Calculated properties

SiO2-covered Si(001) strained by 1.5% in biaxial compression, Si atom (bonded to 4 Si at 2.35 to 2.43 Å; 0.5 Å into the Si from the interface) in a stack by PBEsol ΔSCF on HSE06 geometries (remark: atoms' shifts narrowly missed their lab check; one small model of the interface; the frozen core made Si's shifts 12% too large in test molecules) => core-level shift (CLS) of Si 2p from its mean binding energy at interior sites of the silicon layer 0.13 eV, initial-state shift ΔEB of the Si 2p level relative to its mean in the interior of the silicon 0.04 eV, final-state screening component of the Si 2p XPS shift from the mean line in the bulk-like region of the Si 0.09 eV